{"compound": "CdI2-type hafnium disulphide", "system": "Si(S) center", "method": "HSE06 hybrid DFT", "remark": "this charge state isn't settled", "distance from the Si atom to its nearest neighbour, Hf (charge 0) [Å]": 2.73, "displacement of the Si atom from the lattice site (charge 0) [Å]": 0.29, "distance from the Si atom to its nearest neighbour, Hf (charge -1) [Å]": 2.62, "displacement of the Si atom from the lattice site (charge -1) [Å]": 0.30, "distance from the Si atom to its nearest neighbour, Hf (charge -2) [Å]": 2.55, "displacement of the Si atom from the lattice site (charge -2) [Å]": 0.26}